{"formula": "a-Zn0.49Si0.3In0.11W0.1O1.555", "xc": "r2SCAN+rVV10", "remark": "a learned potential made the glass", "volumetric mass density [g/cm^3]": 4.884, "Young's modulus [GPa]": 73.5, "average cation CN": 4.42, "average bond distance [Å]": 1.895, "per-atom formation energy [eV atom⁻¹]": -2.19}
{"formula": "a-Ti0.62Pb0.38O1.62", "xc": "r2SCAN+rVV10", "remark": "a learned potential made the glass", "volumetric mass density [g/cm^3]": 5.906, "Young's modulus [GPa]": 63.3, "average cation CN": 5.53, "average bond distance [Å]": 2.164, "per-atom formation energy [eV atom⁻¹]": -2.73}